[HISS] NbO2 (R3m): calculated band gap = 0.00 eV; vs lab value: NbO2 (I41/a): band gap = 0.88 eV
[GGA-PBEsol] cubic Mn1 Mo2 W1 (F-43m) (remark: without LO-TO splitting): top optical phonon = 248 cm-1
[PET-MAD-S 1.6 (machine-learned potential)] tetragonal Bi1 Cu1 O1 Te1 (P4/nmm), under uniaxial strain of -0.75% in the [100] direction (remark: without LO-TO splitting): top optical phonon = 386 cm-1
[rVV10] trigonal Mo2 S6 Sn1 (P-3m1), at the lattice parameters of Hf2SnS6: net moment = 0.44 μB/atom
[rVV10] trigonal Hf2 S3 Se3 V1 (P3m1): energy of formation = -1.18 eV/atom
[r²SCAN] BaCa3Zn4Ge4 (C2/m), -2.4% uniaxial strain along [001]: volume = 22.9 Å³/atom
[GGA-PBEsol] tetragonal Al2 C1 S1 (P-4m2), external pressure of 6 GPa: volume = 14.5 Å³/atom
[r²SCAN] hexagonal Al2 Mn1 (P6/mmm) (remark: not the ground state): density of states within about 0.4 eV of the Fermi level = 0.548 states/eV per atom, spin polarisation near the Fermi level = -22.78 %, highest zone-centre vibration of the computed cell = 401.6 cm⁻¹, largest spin moment on one atom = 3.526 μB